DFT results

bare CoSi2(111), ending in a Si-Co-Si trilayer, N atom (bonded to 2 C and Hf) of intact adsorbed Hf(NMe2)4, coverage 0.91 per nm² / r²SCAN on r²SCAN+rVV10 geometries / Q_Bader of N (ground state): -1.28 e